Simulation summary

Fe₃Zn in R-3m, opposite spins on successive (11-20) layers / r2SCAN / net magnetization: 0.0 μB per atom
IrMg₂Pt₉ in P4/mmm / r²SCAN+rVV10 (remark: doubtful) / net magnetization: 0.2 μB per atom
FeIrPt₆ in P-3m1 / r2SCAN / net magnetization: 0.8 μB per atom
MnFe3B4 in Pmm2 / LDA / net magnetization: 0.5 μB per atom
Hf₂O₈TiV in Pmm2 / PBEsol / net magnetization: 0.1 μB per atom
CdFeMn in Pnma / PBEsol / net magnetization: 1.9 μB per atom
CrPt₆W in P-6m2 / r2SCAN (remark: doubtful: two programs disagree under PBEsol) / net magnetization: 0.4 μB per atom
F₆InSbV in P3, collinear up-up-down state / HSE06 / net magnetization: 0.1 μB per atom